{"compound": "SrZn4Al", "space_group": "Cmmm", "system": "compare: mixture", "method": "DFT-LDA", "V_LDA [A^3/atom]": 17.37, "E_form calculated within the LDA [eV atom⁻¹]": -0.250}